Simulation summary

Task: estimate the r2SCAN+rVV10 and r2SCAN result for rhombohedral Bi2GeSe4 (R3m) (remark: signs depend on the cell's orientation).
Answer: piezoelectric strain coefficient (d15) -24.9 pC/N, piezoelectric strain coefficient (d22) -11.0 pC/N, piezoelectric strain coefficient (d31) 5.6 pC/N and piezoelectric strain coefficient (d33) -29.3 pC/N

Task: estimate the DFT-r2SCAN result for orthorhombic Bi2SiO5 (Cmc2_1) (remark: signs depend on the cell's orientation).
Answer: piezoelectric strain coefficient (d15) -5.7 pC/N, piezoelectric strain coefficient (d24) 43.9 pC/N, piezoelectric strain coefficient (d31) 9.1 pC/N, piezoelectric strain coefficient (d32) 12.2 pC/N and piezoelectric strain coefficient (d33) 19.2 pC/N

Task: estimate the DFT-r2SCAN result for CuAsO2 (C2) (remark: signs depend on the cell's orientation).
Answer: piezoelectric strain coefficient (d14) -0.2 pC/N, piezoelectric strain coefficient (d16) -0.6 pC/N, piezoelectric strain coefficient (d21) 6.1 pC/N, piezoelectric strain coefficient (d22) 8.2 pC/N, piezoelectric strain coefficient (d23) -0.8 pC/N and piezoelectric strain coefficient (d25) 2.6 pC/N

Task: estimate the DFT-r2SCAN result for orthorhombic MgH4C4O6 (I222) (remark: signs depend on the cell's orientation).
Answer: piezoelectric strain coefficient (d14) -3.7 pC/N, piezoelectric strain coefficient (d25) 3.6 pC/N and piezoelectric strain coefficient (d36) 2.4 pC/N

Task: estimate the DFT-r2SCAN result for tetragonal InRh2Nb2Sb (I-42d) (remark: signs depend on the cell's orientation).
Answer: piezoelectric strain coefficient (d14) 12.3 pC/N and piezoelectric strain coefficient (d36) 12.6 pC/N

Q: What does r2SCAN+rVV10 and r2SCAN give for rhombohedral ScCuTe2 (R3m) (remark: signs depend on the cell's orientation)?
A: The piezoelectric strain coefficient (d15) is 12.5 pC/N, the piezoelectric strain coefficient (d22) is -6.8 pC/N, the piezoelectric strain coefficient (d31) is 1.5 pC/N and the piezoelectric strain coefficient (d33) is -0.8 pC/N.

Task: estimate the r2SCAN+rVV10 and r2SCAN result for TlSmP2Se6 (P21) (remark: signs depend on the cell's orientation).
Answer: piezoelectric strain coefficient (d14) 3.8 pC/N, piezoelectric strain coefficient (d16) -4.5 pC/N, piezoelectric strain coefficient (d21) -1.6 pC/N, piezoelectric strain coefficient (d22) -1.6 pC/N, piezoelectric strain coefficient (d23) 0.9 pC/N and piezoelectric strain coefficient (d25) 5.4 pC/N

Q: What does DFT-r2SCAN give for trigonal V5K3O14 (P31m) (remark: signs depend on the cell's orientation)?
A: The piezoelectric strain coefficient (d11) is 1.5 pC/N, the piezoelectric strain coefficient (d15) is 43.1 pC/N, the piezoelectric strain coefficient (d31) is -1.2 pC/N and the piezoelectric strain coefficient (d33) is 18.6 pC/N.

Task: estimate the DFT-r2SCAN result for Zr3Pd4Bi4 (I-42m) (remark: signs depend on the cell's orientation).
Answer: piezoelectric strain coefficient (d14) -0.2 pC/N and piezoelectric strain coefficient (d36) -0.4 pC/N

Task: estimate the DFT-r2SCAN result for tetragonal CaSiN2 (I-42d) (remark: signs depend on the cell's orientation).
Answer: piezoelectric strain coefficient (d14) 4.1 pC/N and piezoelectric strain coefficient (d36) 51.0 pC/N

Q: What does r2SCAN+U and HSE06 give for rhombohedral NbFeMg2O6 (R3) (remark: signs depend on the cell's orientation)?
A: The piezoelectric strain coefficient (d11) is -0.8 pC/N, the piezoelectric strain coefficient (d14) is 3.1 pC/N, the piezoelectric strain coefficient (d15) is 22.5 pC/N, the piezoelectric strain coefficient (d22) is 5.6 pC/N, the piezoelectric strain coefficient (d31) is -0.3 pC/N and the piezoelectric strain coefficient (d33) is 5.2 pC/N.

Task: estimate the DFT-r2SCAN result for BaBe(PO4)F (Cc) (remark: signs depend on the cell's orientation).
Answer: piezoelectric strain coefficient (d31) 0.7 pC/N, piezoelectric strain coefficient (d32) -2.0 pC/N, piezoelectric strain coefficient (d33) 1.8 pC/N and piezoelectric strain coefficient (d35) 2.0 pC/N